Simulation summary

r2SCAN meta-GGA gives trigonal Ba3CaFe2O9 (P-3m1) (remark: not the ground state) a net magnetization of 0.40 μB per atom.

vdW-DF-C09 predicts that monoclinic CrAu4 (C2/m) (+1.5% biaxial strain in the (001) plane) has a net magnetization of 0.00 μB per atom.

SCAN+rVV10 gives FeRhCoSi (F-43m) (+2% uniaxial strain along [001]) a net magnetization of 1.38 μB per atom.

DFT-LDA predicts that YbNi4Au (F-43m) (remark: 4f moments left out) has a net magnetization of 0.00 μB per atom.

Experiment gives CoFe (Pm-3m) a saturation moment per atom of 2.35 μB (CuZn type, 0 K, ordered state). r2SCAN meta-GGA predicts that B2 CoFe (Pm-3m) has a net magnetization of 2.41 μB per atom.

r2SCAN meta-GGA gives orthorhombic Sr2Fe3O5 (Cmmm) a net magnetization of 1.14 μB per atom.

r2SCAN meta-GGA gives BaCrF6 (R-3m) (at 8 GPa) a net magnetization of 0.25 μB per atom.

optB86b-vdW gives orthorhombic Ta3Fe3Ni3Al2Ga (Imm2) a net magnetization of 0.31 μB per atom.

r2SCAN meta-GGA predicts that trigonal RuTeF (P3m1) has a net magnetization of 0.33 μB per atom.

r2SCAN meta-GGA predicts that tetragonal Sr2MnSnO6 (I4/m) (+1.2% biaxial strain in the (001) plane) has a net magnetization of 0.30 μB per atom.

r2SCAN meta-GGA predicts that tetragonal FeO (P4_2/mmc) (on the lattice of CuO) has a net magnetization of 1.99 μB per atom.

DFT-LDA predicts that Co3Ag2Ni (C2/m) has a net magnetization of 0.93 μB per atom.

r²SCAN+rVV10 predicts that rhombohedral Ge2MnSe4 (R-3m) (at 2 GPa) has a net magnetization of 0.52 μB per atom.

r2SCAN meta-GGA gives rhombohedral PdNiCl6 (R-3) (remark: not the ground state) a net magnetization of 0.25 μB per atom.

GGA-PBEsol predicts that L10 MnPd (P4/mmm) (-0.5% biaxial strain in the (001) plane) has a net magnetization of 0.00 μB per atom.

r2SCAN meta-GGA gives orthorhombic VSn3O8 (Immm) a net magnetization of 0.08 μB per atom.